Simulation summary

| Crystal | Space group | System | Functional | Remark | Result |
|---|---|---|---|---|---|
| neutral I atom interacting with a neutral Au atom in vacuum | - | most stable electronic state found, E = 0 for the dissociated atoms | scalar-relativistic r2SCAN | not checked against measurements | pair potential V(r) at r = 0.9 Å 549.8 eV; pair potential V(r) at r = 1 Å 347.9 eV; pair potential V(r) at r = 1.1 Å 220.5 eV; pair potential V(r) at r = 1.2 Å 140.1 eV; pair potential V(r) at r = 1.3 Å 89.19 eV; pair potential V(r) at r = 1.4 Å 56.67 eV |
| Mg-doped, O-deficient tetragonal ZrO₂ (P42/nmc) with Mg on 6.25% of cation sites and compensating vacancies on 3.12% of O sites | - | epitaxially strained to the (001) plane of the polar phase at 0% biaxial strain, in its own lowest-energy orientation, single Zr₃₀Mg₂O₆₂ SQS | HSE06 on r2SCAN+rVV10 geometries | not checked against measurements; the tetragonal cell is distorted, and is tetragonal only on average | calculated electronic band gap (counting any defect levels) 5.57 eV |
| gaseous Mn(CO)3 | - | name: tricarbonylmanganese | ωB97M-V//ωB97X-D3(BJ) | not checked against measurements; the double hybrid and the other functionals disagree; a ground state's spin is unsure; spin-contaminated | vertical detachment energy of the anion 1.53 eV |
| m-ZrO₂ (space group P21/c) with substitutional La at 6.25% of cation sites and H at 3.12% of anion sites | - | no applied stress, one SQS realization with cell contents Zr₃₀La₂O₆₂H₂ | r2SCAN+rVV10 | - | ρ 5.852 g/cm³; ω_eff of the polar phonons 343 1/cm |
| CH₃CHC adsorbed on Ni-terminated δ-Ni₂Si(100) (axes b < a < c) | - | - | optB88-vdW//rev-vdW-DF2 | the same calculation in rev-vdW-DF2 missed its lab check | formation energy ΔE_f with respect to gaseous CH₄ and H₂ 2.84 eV |
| *AlHF₂ → *AlF₂ + *H over W(110) | - | - | optB88-vdW//rev-vdW-DF2 | this method puts whole depositions too far uphill | reaction energy with each species adsorbed separately -0.02 eV |
| TaNBr₂(a) → TaBr₂(a) + N(a) step on an ε-TaN(101̄1) slab terminated by N | - | - | r2SCAN+rVV10//rev-vdW-DF2 | the same calculation in rev-vdW-DF2 missed its lab check; the saddle has no imaginary mode on a rigid slab | reaction barrier measured from the adsorbed reactant 1.81 eV |
| a-InGaO (In:Ga = 3:1) | - | O atom (bonded to 2 In and 1 Ga; to 3 In without the defect; 2.27 Å from the defect) at an O vacancy (charge +2; the missing O was bonded to 1 In and 2 Ga; nearest metals Ga at 2.0 Å, Ga at 2.1 Å, In at 2.2 Å, Ga at 3.2 Å and In at 3.2 Å) | LAK on r2SCAN geometries | such values missed their lab check; a learned potential made the glass | C_Q(¹⁷O) 5.44 MHz |
| OH-covered a-InGaZnO₄ with 6.9 OH nm⁻² | - | reaction O-SnMe3* + H2O → O-SnMe2(OH)* + CH4 (co-reactant's ligand exchange; following O-H* + SnMe4 → O-SnMe3* + CH4; the grafted Sn is bonded to one O of the surface), 1.16 nm² surface cell | transition-state theory on RPBE//r2SCAN+rVV10 | r2SCAN+rVV10 missed its lab check on barriers; a lower path may exist; one patch of a glass that a learned potential made | log rate (base 10, s⁻¹ per free site) with the gas at 1 Torr as the initial state, at 100 °C -10.3; log rate (base 10, s⁻¹ per free site) with the gas at 1 Torr as the initial state, at 200 °C -7.8; log rate (base 10, s⁻¹ per free site) with the gas at 1 Torr as the initial state, at 300 °C -6.1; log rate (base 10, s⁻¹ per free site) with the gas at 1 Torr as the initial state, at 400 °C -4.9 |
| gas-phase dissociative ionization e⁻ + CoCl2(OMe2) → CoCl(OMe2) + Cl⁺ + 2 e⁻ | - | - | ωB97M-V//ωB97X-D3(BJ) | not checked against measurements | reaction threshold energy from thermochemistry at 0 K 16.78 eV |
| amorphous In-Ga-Zn-O (In:Ga:Zn = 3:1:2) | - | O atom (bonded to 3 In and 1 Zn at 1.99 to 2.24 Å), non-defective cell, melt-quench realization 3 | r2SCAN | such values missed their lab check; a learned potential made the glass | C_Q(¹⁷O) 2.52 MHz; electric field gradient asymmetry parameter 0.83 |
| C | Fd-3m | interstitial C next to interstitial C, charge +1, C2h symmetry, local vibrational mode: the highest of 5 found about its light atoms, shared by the defect's C and C | HSE06 at r2SCAN's lattice | the defect has a further local mode, which wasn't calculated | mode frequency (harmonic) 1988 1/cm |
| the gas-phase dissociation RuCl(NH2)⁺ → RuCl + NH2⁺ | - | - | ωB97M-V//ωB97X-D3(BJ) | not checked against measurements | dissociation energy (T = 0 K) 5.50 eV |
| *BH₃ → *BH₂ + *H over Mo(111) | - | - | RPBE//rev-vdW-DF2 | not checked against measurements | reaction energy with each species adsorbed separately -0.27 eV |
| dissociation of gaseous TeH(SH) into TeH and SH | - | - | ωB97M-V//ωB97X-D3(BJ) | not checked against measurements | bond dissociation energy at 0 K 2.08 eV |
| interstitial Ru in amorphous Si₂N₂O | - | charge state +1, E_F at midgap, averaged over the lowest-energy site of each cell | r2SCAN+rVV10 on r2SCAN geometries | not checked against measurements; a learned potential made the glass; the guest binds to a flaw of the glass in some cells; the glass settled further in some cells | formation energy with μ_Ru = E(bulk Ru) 3.49 eV; solution energy relative to a free ruthenium atom -3.18 eV |